compound & symmetry & case & method & remark & result \\
\hline
monoclinic Al$_4$GeO$_8$ & #12 & aluminum on the germanium site (Al$_{Ge}$) & r2SCAN with HSE06 band edges & further charges may be stable & PL band width W(300 K) for electron capture by the 0 state 0.81 eV \\
orthorhombic GaMg$_2$SbN$_4$ & #31 & vacancy on the antimony sublattice (V$_{Sb}$) & r2SCAN with HSE06 band edges & - & PL band width W(300 K) for electron capture by the +3 state 0.47 eV \\
rhombohedral Sc$_4$Ba$_3$O$_9$ & #166 & vacancy on the oxygen sublattice (V$_{O}$), 18h position, fractional coordinates 0.16, 0.84, 0.78 & r2SCAN with HSE06 band edges & further charges may be stable & free-to-bound emission linewidth at 300 K (hole capture in charge state +1) 0.63 eV \\
hexagonal Hf$_2$N$_2$Se & #194 & vacancy on the nitrogen sublattice (V$_{N}$) & r2SCAN with HSE06 band edges & further charges may be stable & PL band width W(300 K) for electron capture by the +2 state 0.36 eV \\